First-principles data

PBEsol+DMFT gives HfTa2CrC3 (space group R3m, No. 160) a largest paramagnetic-state d-shell local moment at long times of 0.609 μ_B, a highest instantaneous on-site magnetic moment of the d electrons of 2.056 μ_B and a m*/m_band of 1.237. PBEsol+DMFT predicts that Cr2TaZrC4 (space group P2/m, No. 10) (at the lattice parameters of Cr2TaNbC4) has a largest paramagnetic-state d-shell local moment at long times of 1.277 μ_B, a highest instantaneous on-site magnetic moment of the d electrons of 2.252 μ_B and a m*/m_band of 2.410. PBEsol+DMFT gives shandite-type Ni3In2Se2 (+2% biaxial strain parallel to (0001)) a largest paramagnetic-state d-shell local moment at long times of 0.082 μ_B, a highest instantaneous on-site magnetic moment of the d electrons of 0.983 μ_B and a m*/m_band of 1.317. PBEsol+DMFT gives Co2Se3 (space group P21/m, No. 11) (under uniaxial strain of +0.5% in the [001] direction) a largest paramagnetic-state d-shell local moment at long times of 0.158 μ_B, a highest instantaneous on-site magnetic moment of the d electrons of 1.368 μ_B and a m*/m_band of 1.274. PBEsol+DMFT predicts that CrRh4 (space group I4/m, No. 87) (-1% biaxial strain parallel to (001)) has a largest paramagnetic-state d-shell local moment at long times of 1.790 μ_B, a highest instantaneous on-site magnetic moment of the d electrons of 2.728 μ_B and a m*/m_band of 2.081. PBEsol+DMFT predicts that B2 NiTi (space group Pm-3m) (at 16 GPa) has a largest paramagnetic-state d-shell local moment at long times of 0.200 μ_B, a highest instantaneous on-site magnetic moment of the d electrons of 1.650 μ_B and a m*/m_band of 1.270. PBEsol+DMFT predicts that rhombohedral BiFeO3 (space group R3c, No. 161) (strained +5.4% in shear between [1-100] and [11-20]) has a largest paramagnetic-state d-shell local moment at long times of 4.685 μ_B and a highest instantaneous on-site magnetic moment of the d electrons of 4.714 μ_B. PBEsol+DMFT gives Hf3Ru (space group Pm-3n, No. 223) (remark: doubtful: differences from other cells or methods may come from unequal k-meshes, smearings or other settings) a largest paramagnetic-state d-shell local moment at long times of 0.073 μ_B, a highest instantaneous on-site magnetic moment of the d electrons of 1.547 μ_B and a m*/m_band of 1.026. PBEsol+DMFT gives BiCrCl6 (space group C2, No. 5) (at the lattice parameters of BiCrBr6) a largest paramagnetic-state d-shell local moment at long times of 3.052 μ_B and a highest instantaneous on-site magnetic moment of the d electrons of 3.209 μ_B. PBEsol+DMFT gives Ba2HfMoO6 (space group Fm-3m, No. 225) a largest paramagnetic-state d-shell local moment at long times of 1.647 μ_B and a highest instantaneous on-site magnetic moment of the d electrons of 2.102 μ_B. PBEsol+DMFT predicts that MnSnGe (space group I4mm, No. 107) has a largest paramagnetic-state d-shell local moment at long times of 2.880 μ_B and a highest instantaneous on-site magnetic moment of the d electrons of 3.192 μ_B. PBEsol+DMFT predicts that CrGa (space group P4/nmm, No. 129) has a largest paramagnetic-state d-shell local moment at long times of 0.238 μ_B, a highest instantaneous on-site magnetic moment of the d electrons of 1.992 μ_B and a m*/m_band of 1.312. PBEsol+DMFT gives Mn6ZnSnN2 (space group P4/mmm, No. 123) a largest paramagnetic-state d-shell local moment at long times of 3.109 μ_B and a highest instantaneous on-site magnetic moment of the d electrons of 3.374 μ_B. PBEsol+DMFT gives NbSi3C4 (space group Amm2, No. 38) (at p = 6 GPa) a largest paramagnetic-state d-shell local moment at long times of 0.111 μ_B, a highest instantaneous on-site magnetic moment of the d electrons of 1.637 μ_B and a m*/m_band of 1.076. PBEsol+DMFT gives FeNi4Zn3 (space group P4/mmm, No. 123) (-1% biaxial strain parallel to (001)) a largest paramagnetic-state d-shell local moment at long times of 2.238 μ_B and a highest instantaneous on-site magnetic moment of the d electrons of 2.581 μ_B. PBEsol+DMFT gives MgCdCo2Te4 (space group I-4m2) a largest paramagnetic-state d-shell local moment at long times of 1.319 μ_B, a highest instantaneous on-site magnetic moment of the d electrons of 1.715 μ_B and a m*/m_band of 3.588.